DFT results

r2SCAN molecular dynamics predicts that the recoil ejection of AlH from the surface of (111)-oriented aluminum with 14.5 × 10¹⁴ hydrogen atoms/cm² added to its bare surface (single-trajectory MD, 4.146 eV recoil of the whole AlH group along the outward surface normal, 3 Al-H bonds to the surface, Al 1.58 Å below the highest atom, 0.83 nm² cell, 0 K, departing fragment including ligands taken along by the kicked atoms and excluding any that broke off) has a maximum decelerating force on the outgoing fragment of 2.89 eV/Å and a height gained by the departing fragment at the maximum pull-back force of 1.10 angstrom.

r2SCAN molecular dynamics predicts that the recoil ejection of SiF2 from the surface of reconstructed NH2- and NH-terminated amorphous Si3N4 surface with 6.9 HF/nm² added (single-trajectory MD, 14.59 eV recoil of the whole SiF2 group along the outward surface normal, 2 Si-N bonds to the surface, Si 3.41 Å below the highest atom, 1.16 nm² cell, 0 K, departing fragment including ligands taken along by the kicked atoms and excluding any that broke off) (remark: a learned potential made the glass) has a maximum decelerating force on the outgoing fragment of 7.91 eV/Å and a height gained by the departing fragment at the maximum pull-back force of 1.00 angstrom.

r2SCAN molecular dynamics gives the recoil ejection of F from the surface of bare p(2×2) buckled-dimer (100) surface of silicon modified by adding 16.9 fluorine atoms per square nanometer (kick along the outward normal to the F atom, which has 1 F-Si bond to the surface and is outermost, 1.18 nm² cell at 0 K, one trajectory after a recoil of 4.419 eV, the departing fragment being the kicked atoms with any ligands that hung on them, less any that have broken away) (remark: may be off, as the trajectory didn't conserve energy well) a maximum decelerating force on the outgoing fragment of 4.38 eV/Å and a height gained by the departing fragment at the maximum pull-back force of 2.10 angstrom.